Simulation summary

GeO2 on Ge(001), Ge atom (bonded to 1 O at 1.76 Å and 3 Ge at 2.52 to 2.67 Å; 1.4 Å from the defect's centre; 1.4 Å into the Ge from the interface) at an O vacancy (charge 0; 0.9 Å into the Ge from the interface) in a stack | PBEsol ΔSCF on HSE06 geometries (remark: atoms' shifts narrowly missed their lab check; one small model of the interface) | binding-energy shift of the Ge 2p photoemission line from its mean position in the defect-free Ge interior 0.41 eV | initial-state Ge 2p CLS vs. the mean line of the defect-free Ge interior 0.19 eV | final-state contribution to the Ge 2p core-level shift relative to the mean line inside defect-free Ge 0.22 eV
diamond-cubic germanium (space group Fd-3m), Sn-As pair (Sn_Ge–As_Ge), at the measured lattice, charge +1, atom: Ge with 3 Ge at 2.45 to 2.46 Å and 1 As at 2.48 Å, 2.5 Å from the defect | PBEsol ΔSCF on r2SCAN geometries (remark: such values missed their lab check; one k-point can split like atoms by about 0.3 eV) | Ge 2p binding energy shift with respect to the pristine bulk 0.49 eV
coherent Si₀.₅Ge₀.₅/Si(001) heterostructure with Si₀.₅Ge₀.₅ strained to the substrate, Ge atom (bonded to 2 Si at 2.39 to 2.69 Å and 2 Ge at 2.45 to 2.52 Å; 2.1 Å from the defect's centre; 6.6 Å into the Si0.5Ge0.5 from the interface) at a Ge vacancy (charge -2; 7.8 Å into the Si0.5Ge0.5 from the interface) in a stack | PBEsol ΔSCF on HSE06 geometries (remark: atoms' shifts narrowly missed their lab check; one small model of the interface) | Ge 2p core-level shift relative to the same atom in the defect-free structure -0.78 eV | Ge 2p chemical shift due to initial-state effects, relative to the same atom in the defect-free system -0.68 eV | contribution of final-state screening to the germanium 2p XPS shift compared with the same atom without the defect -0.10 eV